Simulation summary

formula	symmetry	functional	V/N [Å³/atom]
Dy7Mn4HgGe12 (dysprosium manganese mercury germanide)	P4/m	DFT-PBE	19.6